Task: estimate the HSE06 on r2SCAN geometries result for an O atom (bonded to 2 In and 2 Zn; 3.83 Å from the defect) at an O vacancy (charge +2; the missing O was bonded to 2 In and 2 Zn; nearest metals In at 2.0 Å, Zn at 2.2 Å, Zn at 2.3 Å, Ga at 3.4 Å and Ga at 3.8 Å) in amorphous InGaZnO4 of low density (5.24 g/cm³) (remark: such values missed their lab check; a learned potential made the glass; includes a lasting rearrangement of the glass; the sign means little, as η is near 1).
Answer: ¹⁷O quadrupolar coupling constant C_Q -2.14 MHz